amorphous Ga-Zn mixed oxide with a molar Ga-to-Zn ratio of 1:5, O atom (bonded to 1 Ga and 2 Zn; 3.22 Å from the defect) at interstitial H (charge +1; as a hydroxyl; nearest metals Zn at 2.3 Å, Zn at 2.4 Å, Zn at 2.4 Å, Ga at 2.6 Å and Zn at 3.1 Å) | r²SCAN (remark: not checked against measurements; a learned potential made the glass; includes a lasting rearrangement of the glass; without the cell's charged background, about 0.2 eV higher per unit of positive charge; with the core hole its sign may differ) | initial-state O 1s core-level shift (CLS) from the mean O binding energy in the defect-free film -0.24 eV | change in the atom's initial-state O 1s binding energy on introducing the defect 0.29 eV
barium-doped HfO$_2$ in the polar Pca2_1 phase, Ba on 6.25% of cation sites with compensating V_O on 3.12% of O sites, (001)-oriented film at 0% biaxial strain, single Hf$_{30}$Ba$_2$O$_{62}$ special quasirandom structure, lowest unconstrained polarization-switching path found for 32 formula units | r2SCAN+rVV10 | V/N$_{cation}$ at the transition state 33.66 Å³ | computed energy gap (at the transition state) 4.49 eV
the reaction CH3CH2CHCH2* → CH3CHCHCH2* + H* on Rh(100) | harmonic transition-state theory on optB88-vdW//rev-vdW-DF2 (remark: the same calculation in rev-vdW-DF2 missed its lab check on barriers) | log10(k$_f$/s⁻¹) at 200 °C 11.0 | log10(k$_f$/s⁻¹) at 300 °C 11.3 | log10(k$_f$/s⁻¹) at 400 °C 11.6 | log10 of the backward rate constant in site⁻¹ s⁻¹ at 300 °C and unit coverages 6.4 | common logarithm of the reaction probability per molecule striking the surface from the gas at 300 °C 0.0
rhombohedral Bi$_2$Te$_3$, substitutional La impurity at the Bi site | HSE (remark: this method missed its lab check) | stable dopant charge state q (the only one) 0.00 e
bare monoclinic HfO$_2$(-111) slab, one impact of a neutral 25 eV O atom, impacting along the normal, with in-plane distances of 0.80 Å from O (1.2 Å below the surface top) and 1.59 Å from Hf (1.2 Å below the surface top), at 0 K | r2SCAN molecular dynamics (remark: one trajectory, not a mean) | maximum depth d$_{max}$ of O below the topmost host atom (negative above it) 3.07 angstrom | projectile–Hf distance of closest approach 1.51 angstrom | projectile–O distance of closest approach 1.06 angstrom | maximum E$_{recoil}$ over all O atoms of the slab 7.71 eV | maximum E$_{recoil}$ over all Hf atoms of the slab 1.80 eV
Co diffusion along the Σ3 (111)[1-10] symmetric tilt grain boundary in fcc Cu | RPBE (remark: the same calculation in r2SCAN missed its lab check) | ΔE$_{sub}$ of Co relative to the most stable Co state there 0.00 eV | energy of the Co–vacancy complex on Cu sites above the most stable Co configuration there 1.01 eV
Cu substituting for Al at the Σ11 (113)[1-10] symmetric tilt grain boundary of L1₂ Al$_3$Sc, solute coverage 0.9 atoms/nm² | GGA-PBEsol (remark: not checked against measurements; the solute's site lies off the boundary plane) | segregation energy at the most favorable site relative to the corresponding bulk Al$_3$Sc site, negative if segregating 0.12 eV
dissociation of adsorbed CH$_3$CH$_2$I into adsorbed CH$_2$CH$_2$I and H on Ru(0001) with 1.3 preadsorbed ethylbenzene molecules per nm², 1.59 nm² cell, PhEt: ethylbenzene | r2SCAN+rVV10//rev-vdW-DF2 (remark: the same calculation in rev-vdW-DF2 missed its lab check on clean surfaces' barriers; a reactant or product has no intact minimum; further bonds break past the saddle) | activation energy from the adsorbed reactant 0.16 eV
the gas-phase protolysis Pt(MeCp)(CH3)2(OH) + H2O → Pt(MeCp)(CH3)(OH)2 + CH4 | r2SCAN-D4//ωB97X-D3(BJ) (remark: the same calculation in ωB97M-V missed its lab check on transition metals' reaction enthalpies) | ΔH$_{rxn}$ at 298 K 15.0 kJ mol⁻¹
Te1 Zn1, complex of a substitutional N impurity at the Te site and a Te monovacancy, lowest formation energy configuration for each q | r²SCAN (remark: not checked against measurements) | minimum eigenvalue of the elastic dipole tensor P(q = +1), electron chemical potential at the VBM (positive for a defect that expands the host) -8.7 eV | second-largest principal value of the elastic dipole tensor P$_{ij}$ at q = +1 with the Fermi level at the valence band edge (positive sign for expansion) -8.2 eV | maximum principal elastic dipole, charge +1, E$_F$ − E$_{VBM}$ = 0 (positive for expansion) -3.9 eV
amorphous As$_2$Se$_3$ network, reaction As-Se + HF → As-F + H-Se of one molecule with one As-Se bond, for one representative 2.4 Å As–Se bond, attacked As coordinated by 3 Se, leaving Se by 2 As, As–Se–As angle 100° | transition-state theory on r2SCAN+rVV10 (remark: not checked against measurements; a learned potential made the glass; the highest of 2 saddles; no tunnelling or back reaction) | log₁₀(k$_0$/s⁻¹) at 900 °C, with the zero-point term absorbed into the prefactor k$_0$ 12.2
triply Ge-backbonded Ge dangling-bond defect with additional F close to where GeO$_2$ meets the (001) face of germanium, distance from interface 2 into the Ge: 1.4 Å | r²SCAN (remark: one site in one model; the site was built around H, so may be tight; a lower structure may be missing; not checked against measurements) | passivation reaction energy referenced to molecular F$_2$ (E$_F$ at Ge mid-gap, negative = exothermic) -3.23 eV | passivation energy with HF, releasing 1/2 H$_2$ (negative if exothermic, Fermi level at Ge midgap) -0.42 eV
4H-SiC (P6$_3$mc), complex of a substitutional Ga impurity at the Si site and a substitutional vanadium impurity at the Si site, first defect on the hexagonal (h) and second on the cubic (k) Si site, net magnetic moment 1 μB when the charge is -1 and 2 μB when it is -2 | HISS (remark: the pair isn't bound at some charges; such barriers missed their lab check, and real ones can be far lower) | classical activation energy for electron capture at charge -1, from the CC diagram 0.23 eV | activation barrier for capture of an electron at charge -1, Marcus model 0.22 eV
F⁻-mediated splitting of TiF$_3$-OTi(OH)$_3$ (TiO$_2$ model cluster) at its Ti–O bond under aqueous conditions, microsolvated by 3 extra waters, 1 mol/L etchant, metal binds the entering ligand first | ωB97M-V/C-PCM//B3LYP-D4 (remark: this method missed its lab check; the metal has fewer neighbors than in many solids, so may react far more easily than its film; the metal may hold too few waters; ωB97M-V's barriers on metals are below measured ones; forms with a further bridge, which can be much lower, were left out) | Gibbs free energy barrier at 25 °C (largest rise from the reactants or any preceding minimum) 64.4 kJ mol⁻¹ | log10(k$_{Eyring}$/s⁻¹) per bond at 25 °C with 1 mol/L etchant 1.5
missing O atom with 2 F atoms added, near the boundary of amorphous HfO$_2$ on amorphous InGaZnO$_4$, 0.0 angstroms inside the HfO$_2$ (amorphous) from interface 1 | HISS (remark: one site in one model; a metastable level in HSE06; includes a wider rearrangement of the stack; involves a charge at which the stack's own anions bond to each other; the same calculation in HSE06 missed its lab check) | +2/+1 trap level above the valence band edge of amorphous InGaZnO$_4$ 2.59 eV
one Pt atom adsorbed on θ-TaN(0001) with NH occupying every site of the next N layer | rev-vdW-DF2 (remark: the same calculation in r2SCAN+rVV10 missed its lab check on metal adatoms; an idealized termination) | adatom binding energy relative to the free atom (negative = bound) -1.983 eV